Calculated properties

At the r2SCAN+rVV10 level, rhombohedral Na3Cu3As2 (space group R-3m) shows a formation energy of -0.36 eV per atom.